Simulation summary

crystal	system	functional	remark	oxygen K-edge XAS onset (0.25 Mb cross-section threshold) [eV]	O K-edge XAS centroid (528–548 eV) [eV]	X-ray absorption peak energy Ep (O K edge, 1st of 2 peaks) [eV]	O K-edge XAS peak position (peak 2 of 2) [eV]
InGaZnO4 in a low-density amorphous state at 5.24 g/cm³	O atom (neighbours In at 2.12 Å (which has 6 O), In at 2.14 Å (5 O), In at 2.15 Å (6 O)), defect-free, melt-quenched sample 8, broadened by 1 eV, energy scale aligned to the experimental peak of ZnO	r²SCAN with half a core hole	such values missed their lab check; a learned potential made the glass	530.95	538.18	533.1	538.8